rutile platinum(IV) oxide [P4$_{2}$/mnm], r2SCAN-optimized geometry
functional: r2SCAN + spin-orbit coupling + Boltzmann transport with a constant mean free path
remark: not checked against measurements; it has a gap, or nearly one, in some functional, so may be no metal; the lattice has imaginary phonons at 295 K in one or more functionals
transverse orbital magnetoresistance Δρ/ρ at Bλ = 100 T nm (averaged over three axes): 0.89 %
transverse orbital magnetoresistance Δρ/ρ at Bλ = 1000 T nm (averaged over three axes): 50 %
orbital LMR at B × MFP = 100 T nm (mean of three axes): 0.39 %
orbital LMR at B × MFP = 1000 T nm (mean of three axes): 13 %

LaAuSb [P63/mmc], r2SCAN structure
functional: r2SCAN + spin-orbit coupling + Boltzmann transport with a constant mean free path
remark: not checked against measurements; without dispersion, so weakly bound layers or chains may lie too far apart; its Fermi surface is small, so slight doping could change this greatly
transverse orbital magnetoresistance Δρ/ρ at Bλ = 100 T nm (averaged over three axes): 13 %
transverse orbital magnetoresistance Δρ/ρ at Bλ = 1000 T nm (averaged over three axes): 330 %
orbital LMR at B × MFP = 100 T nm (mean of three axes): 2.9 %
orbital LMR at B × MFP = 1000 T nm (mean of three axes): 19 %

cubic Laves phase HfW$_{2}$, r2SCAN-optimized geometry
functional: r2SCAN + Boltzmann transport with a constant mean free path
remark: not checked against measurements
transverse orbital magnetoresistance Δρ/ρ at Bλ = 100 T nm (averaged over three axes): 0.76 %
transverse orbital magnetoresistance Δρ/ρ at Bλ = 1000 T nm (averaged over three axes): 26 %
orbital LMR at B × MFP = 100 T nm (mean of three axes): 0.11 %
orbital LMR at B × MFP = 1000 T nm (mean of three axes): 4.0 %

Au$_{2}$Si$_{2}$Y [I4/mmm], r2SCAN-optimized geometry
functional: PBEsol + Boltzmann transport with a constant mean free path
remark: not checked against measurements
transverse orbital magnetoresistance Δρ/ρ at Bλ = 100 T nm (averaged over three axes): 0.69 %
transverse orbital magnetoresistance Δρ/ρ at Bλ = 1000 T nm (averaged over three axes): 24 %
orbital LMR at B × MFP = 100 T nm (mean of three axes): 0.57 %
orbital LMR at B × MFP = 1000 T nm (mean of three axes): 21 %

beta-tungsten diphosphide, structure optimized with r2SCAN, axes chosen so that b > c > a
functional: LAK + Boltzmann transport with a constant mean free path
remark: not checked against measurements
transverse orbital magnetoresistance Δρ/ρ at Bλ = 100 T nm (averaged over three axes): 0.53 %
transverse orbital magnetoresistance Δρ/ρ at Bλ = 1000 T nm (averaged over three axes): 29 %
orbital LMR at B × MFP = 100 T nm (mean of three axes): 0.089 %
orbital LMR at B × MFP = 1000 T nm (mean of three axes): 5.0 %

CaCu2Ge2 [I4/mmm], r2SCAN structure
functional: PBEsol + Boltzmann transport with a constant mean free path
remark: not checked against measurements
transverse orbital magnetoresistance Δρ/ρ at Bλ = 100 T nm (averaged over three axes): 0.66 %
transverse orbital magnetoresistance Δρ/ρ at Bλ = 1000 T nm (averaged over three axes): 22 %
orbital LMR at B × MFP = 100 T nm (mean of three axes): 0.22 %
orbital LMR at B × MFP = 1000 T nm (mean of three axes): 8.1 %

Th3P4-type La$_{3}$Te$_{4}$, r2SCAN-optimized geometry
functional: PBEsol + Boltzmann transport with a constant mean free path
remark: not checked against measurements; without dispersion, so weakly bound layers or chains may lie too far apart
transverse orbital magnetoresistance Δρ/ρ at Bλ = 100 T nm (averaged over three axes): 0.89 %
transverse orbital magnetoresistance Δρ/ρ at Bλ = 1000 T nm (averaged over three axes): 18 %
orbital LMR at B × MFP = 100 T nm (mean of three axes): 0.40 %
orbital LMR at B × MFP = 1000 T nm (mean of three axes): 5.8 %

Hf2Co [Fd-3m], r2SCAN structure
functional: r2SCAN + Boltzmann transport with a constant mean free path
remark: not checked against measurements
transverse orbital magnetoresistance Δρ/ρ at Bλ = 100 T nm (averaged over three axes): 2.2 %
transverse orbital magnetoresistance Δρ/ρ at Bλ = 1000 T nm (averaged over three axes): 50 %
orbital LMR at B × MFP = 100 T nm (mean of three axes): 0.38 %
orbital LMR at B × MFP = 1000 T nm (mean of three axes): 3.8 %